First-principles data

| compound | system | theory | remark | Bader atomic charge q(Al) in the electronic ground state [e] | final-state Bader charge of Al, including the core-hole charge [e] | number of electrons gained by the adsorbate on core-hole formation from Bader analysis, which overestimates the charge transfer |
|---|---|---|---|---|---|---|
| bare non-crystalline Al2O3 | Al atom (in C2H6Al; bonded to 2 C, and to 2 O of the surface) of reacted AlMe3 (split into C2H6Al (on Al and O) and CH3 (on Al)), coverage 0.90 per nm² | r2SCAN on r2SCAN+rVV10 geometries | one small patch, and a learned potential made the glass; other products may be lower | 2.37 | 2.56 | 0.28 |